Computed values

* non-crystalline InGaZnO4 formed by cooling at 270 kelvin per picosecond, O atom (bonded to 2 In, 1 Ga and 1 Zn; 3.82 Å from the defect) at interstitial H (charge -1; as a hydroxyl; nearest metals Ga at 2.5 Å, Ga at 2.6 Å, Zn at 2.6 Å, In at 2.7 Å and Ga at 2.8 Å): HSE06 on r2SCAN geometries (remark: such values missed their lab check; a learned potential made the glass; it may ionize in a larger cell; metals trap two of the electrons, and in HSE06 such forms are almost never as stable as charge +1; includes a lasting rearrangement of the glass) ¹⁷O QCC (C_Q) -2.57 MHz